DFT results

Task: estimate the r2SCAN+rVV10 result for the etch step (*Ge)2(*GeH)SiH + H(g) → (*Ge)(*GeH)SiH2 + *Ge• (H• breaking the Si-Ge back bond, from the Si side; Ge in place of three of the site's Si neighbours) on Si(100)-(2×1):H with one H on each dimer atom (lateral cell area of 1.18 nm²).
Answer: d(Si–H) of the new bond in the product 1.50 angstrom